Calculated properties

PBE run on ordered GaP0.25As0.75 (Cm) finished: hole conductivity effective mass (directional harmonic mean) = 0.077 m_e
PBEsol run on SnWO5 (Pm), at 5 GPa finished: calculated bandgap energy = 0.3 eV